compound, case, method, remark, result
amorphous SiO2 with 4.1 OH per nm², "reaction Ru(tmm)(CO)3 → Ru(tmm)(CO)2* + CO (Ru(tmm)(CO)3 = tricarbonyl(trimethylenemethane)ruthenium) at a full inhibitor layer of 1,3-diisopropylimidazol-2-ylidene (bound by IiPr + H* → C9H17N2*; 0.7 per nm²), 1.45 nm² cell, gas at 10 Pa", transition-state theory on rev-vdW-DF2//r2SCAN+rVV10, not checked against measurements; an unconfirmed saddle; one patch of a glass that a learned potential made; the slab has a lower form; with estimated vibrations, "log10 of net reaction events per site per second at 150 °C, disregarding competing reactions -15.5; log10 of net reaction events per site per second at 250 °C, disregarding competing reactions -12.9; log10 of net reaction events per site per second at 350 °C, disregarding competing reactions -11.1"
"W native oxide, modeled as a-WO₃ with 4.1 OH/nm²", "reaction O-H* + MoO2Cl2 → O-MoO2Cl* + HCl at a full inhibitor layer of 3-hexyne (bound by hexyne + H* → C6H11*; 2.7 per nm²), cell footprint 1.46 nm²", rev-vdW-DF2//r2SCAN+rVV10, "not checked against measurements; from a constrained structure, not a true saddle; one patch of a glass that a learned potential made", "transition-state level, with the zero of energy at the separated reactants 1.30 eV; activation barrier from the adsorbed state 1.74 eV; change in transition-state energy due to the inhibitor (inhibited − uninhibited, most favorable site on each) 1.41 eV"
amorphous HfO₂ with 6.7 OH per 100 Å² of surface, "reaction HfCl4 → HfCl3* + Cl* at a full inhibitor layer of butanoic acid (bound by nPrCOOH + OH* → C4H7O2* + H2O; 5.0 per nm²), cell footprint 1.19 nm²", rev-vdW-DF2//r2SCAN+rVV10, "not checked against measurements; one patch of a glass that a learned potential made; the inhibitors move aside, over an unknown barrier; the top may be a constrained point on the way into the layer; the top of the way in, as none of the reaction's own was located", "transition-state level, with the zero of energy at the separated reactants 1.20 eV; change in transition-state energy due to the inhibitor (inhibited − uninhibited, most favorable site on each) 2.96 eV"
pristine TiN(100), "reaction Mo(cht)(CO)3 → C10H7MoO3* + H* (by C-H scission, on the surface's metal atoms; Mo(cht)(CO)3 = tricarbonyl(cycloheptatriene)molybdenum) at a full inhibitor layer of acetylacetone (enol) (bound by Hacac → C5H7O2* + ½ H2; 3.4 per nm²), less one molecule per cell,, surface cell area 1.78 nm², p = 10 Pa", transition-state theory on optB88-vdW//r2SCAN+rVV10, not checked against measurements; an unconfirmed saddle; with estimated vibrations, log10[k(250 °C)/s⁻¹] for the adsorbed precursor state reacting -8.0
"amorphous Si₃N₄, surface groups: 4.3 NH₂/nm² + 4.3 NH/nm²", "reaction Ru(tmm)(CO)3 → Ru(tmm)(CO)2* + CO (Ru(tmm)(CO)3 = tricarbonyl(trimethylenemethane)ruthenium) at a full inhibitor layer of octylphosphonic acid (bound by OctPO3H2 + NH2* → PC8H18O3* + NH3; 4.3 per nm²), less one molecule per cell,, surface cell area 1.16 nm², p = 10 Pa", transition-state theory on optB88-vdW//r2SCAN+rVV10, "not checked against measurements; a lower path may exist; a structure isn't fully relaxed; energies may be too low, as the slab itself rearranged; from a constrained structure, not a true saddle; its edge-sharing tetrahedra may be unusually reactive; one patch of a glass that a learned potential made; the reference layer relaxed to a lower form; the slab has a lower form; with estimated vibrations", log10[k(250 °C)/s⁻¹] for the adsorbed precursor state reacting -53.6
"Cu₂O(100) with 5.6 bridging OH per nm² (a model of copper's native oxide), carrying the product of O-H* + MoOF₄ → O-MoOF₃* + HF", "reaction MoOF3* + H2 → MoHF3(OH)*, cell footprint 1.43 nm²", rev-vdW-DF2//r2SCAN+rVV10, not checked against measurements; the precursor's own reaction is doubtful, "activation barrier from the adsorbed state 1.59 eV; transition-state level, with the zero of energy at the separated reactants 1.52 eV; E(adsorbed products) − E(separated reactants) 1.11 eV"
bare Ir(111), "reaction [C4H9S]* + MoO2Cl2 → Cl* + [C4H9S]MoO2Cl at a full inhibitor layer of butanethiol (bound by BuSH → C4H9S* + ½ H2; 5.7 per nm²), 1.59 nm² cell", optB88-vdW//r2SCAN+rVV10, not checked against measurements, energy of the separated products relative to the separated reactants 2.56 eV
bare Ru(0001), "bis(cyclopentadienyl)ruthenium adsorbed on a full inhibitor layer of ethanol (bound by EtOH → C2H5O* + ½ H2; 5.7 per nm²), 1.57 nm² cell", rev-vdW-DF2//r2SCAN+rVV10, not checked against measurements, molecular adsorption energy (negative if bound) -0.46 eV
hydroxylated (0001) face of hexagonal La₂O₃ at an areal OH density of 10.0 nm⁻², "reaction [C4H9S]* + Ru(tmm)(CO)3 → [C4H9S]Ru(tmm)(CO)2* + CO (Ru(tmm)(CO)3 = tricarbonyl(trimethylenemethane)ruthenium) at a full inhibitor layer of butanethiol (bound by BuSH + OH* → C4H9S* + H2O; 5.8 per nm²), cell footprint 1.20 nm²", ωB97M-V//r2SCAN+rVV10, "not checked against measurements; from a constrained structure, not a true saddle; the slab has a lower form; the surface has many forms, and lower ones may exist", "transition-state level, with the zero of energy at the separated reactants 5.74 eV; activation barrier from the adsorbed state 6.16 eV"
bare W(110), "reaction [C6H5N]H* + Hf(NEtMe)4 → [C6H5N]Hf(NEtMe)3* + HNEtMe (Hf(NEtMe)4 = tetrakis(ethylmethylamido)hafnium) at a full inhibitor layer of aniline (bound by aniline → C6H6N* + ½ H2; 2.7 per nm²), 1.48 nm² cell, gas at 10 Pa", transition-state theory on rev-vdW-DF2//r2SCAN+rVV10, not checked against measurements; with estimated vibrations, "log10 of net reaction events per site per second at 150 °C, disregarding competing reactions -5.4; log10 of net reaction events per site per second at 250 °C, disregarding competing reactions -5.8; log10 of net reaction events per site per second at 350 °C, disregarding competing reactions -6.0"
bare Cu(100) surface, "reaction MoCl5 → MoCl5* (between the inhibitors) at a full inhibitor layer of butanethiol (bound by BuSH → C4H9S* + ½ H2; 5.9 per nm²), less one molecule per cell,, cell footprint 1.01 nm²", optB88-vdW//r2SCAN+rVV10, "not checked against measurements; the inhibitors move aside, over an unknown barrier; the reference layer relaxed to a lower form; the top may be a constrained point on the way into the layer", "transition-state level, with the zero of energy at the separated reactants -1.36 eV"
"amorphous Si₂N₂O slab bearing NH₂ (1.7 nm⁻²), OH (3.4 nm⁻²) and NH (3.4 nm⁻²)", "reaction Ru(dmbd)(CO)3 → Ru(dmbd)(CO)2* + CO (Ru(dmbd)(CO)3 = tricarbonyl(2,3-dimethylbutadiene)ruthenium), cell footprint 1.18 nm²", r2SCAN+rVV10, one patch of a glass that a learned potential made; the slab has a lower form, d_TS(Ru–O) of the bond formed in the reaction 2.65 Å; Ru–C separation at the saddle point for the bond that breaks 2.49 Å; lower limit of the transition-state imaginary frequency 86 1/cm; ΔZPE‡ relative to the separated reactants -0.03 eV
"Si0.5Ge0.5(100), with OH on each dimer's Si and H on its Ge, on alternate sides of the row", "reaction MoO2Cl2 → MoO2Cl* + Cl* (opening one of the surface's Si-Ge bonds), 1.22 nm² cell", r2SCAN+rVV10, "this method missed its lab check on barriers; a lower, reacted state exists; one random arrangement of the alloy; other bonds change too", activation barrier from the adsorbed state 0.80 eV
uncovered cubic TaN(100) in a distorted form, "reaction HfCp2Cl2 → C10H9Cl2Hf* + H* (by C-H scission, with the H going to the surface's N; HfCp2Cl2 = dichlorobis(cyclopentadienyl)hafnium), cell footprint 1.54 nm²", RPBE//r2SCAN+rVV10, not checked against measurements; a structure isn't fully relaxed; its electronic state is in doubt; the ideal slab's distortion is peculiar to this cell, "annealed-surface reaction energy, separated reactants to adsorbed products 0.22 eV"
bare Co(0001) surface, "bis(tert-butylimido)bis(dimethylamido)molybdenum adsorbed, surface cell area 1.47 nm², p = 10 Pa", transition-state theory on r2SCAN+rVV10, -, "lg θ_eq for molecular adsorption at 250 °C, with no reactions considered 0.0"
(0001) face of 4H-SiC with a single hydrogen atom on every outermost silicon, "reaction Si-H* + Hf(MeCp)2Me(OMe) → Si-Hf(MeCp)2(OMe)* + CH4 (Hf(MeCp)2Me(OMe) = methoxo(methyl)bis(methylcyclopentadienyl)hafnium), surface cell area 0.98 nm², p = 10 Pa", transition-state theory on rev-vdW-DF2//r2SCAN+rVV10, this method missed its lab check on sticking probabilities; a lower path may exist; on the hexagonally stacked one of this polytype's two terraces, activation energy for reaction out of the adsorbed state from the Arrhenius equation at 250 °C 2.26 eV; log10[k(250 °C)/s⁻¹] for the adsorbed precursor state reacting -10.1; log10 of the reverse rate constant in s⁻¹ at 250 °C -2.4; log10 of the reaction probability at 250 °C -23.4